Task: estimate the GGA-PBEsol result for orthorhombic BaMgTe2 (space group Cmcm).
Answer: E_f -1.27 eV/atom

Q: What does GGA-PBEsol give for orthorhombic Co3Al2Ge (space group Cmmm) (keeping the Co3Ga2Ge lattice) (remark: without LO-TO splitting)?
A: The highest-frequency Γ mode without LO–TO splitting is 367 cm-1.

Task: estimate the GGA-PBEsol result for InGe (space group P4/mmm).
Answer: density of states within about 0.2 eV of the Fermi energy 0.488 states/eV per atom and Fermi-surface average of vF 12.18 10⁵ m/s

Q: What does GGA-PBEsol give for orthorhombic Sn4SSe2Te (space group Cmmm)?
A: The incompressibility is 54 GPa.